First-principles data

HSE06+D3 run on ordered In0.5Ga0.5S [Cm, #8], 2D slab, 2 monolayers finished: mean distance to the nearest neighbour = 2.390 Å, height between the outermost atoms = 8.003 Å, mean spacing of the layers = 5.031 Å
r2SCAN run on TaMn2Ge (110) [Fm-3m, #225], film thickness 8.3 Å finished: mean distance to the nearest neighbour = 2.612 Å, distance between the film's outermost nuclei = 6.612 Å, shortest distance between two atoms = 2.579 Å
r2SCAN run on Ti2Si (10-10) [P6_3/mmc, #194], film thickness 7.6 Å finished: mean distance to the nearest neighbour = 2.563 Å, distance between the film's outermost nuclei = 6.439 Å, shortest distance between two atoms = 2.524 Å
r2SCAN run on V5Ga3 (100) [I-4m2, #119], film thickness 3.6 Å finished: mean distance to the nearest neighbour = 2.469 Å, distance between the film's outermost nuclei = 2.805 Å, shortest distance between two atoms = 2.339 Å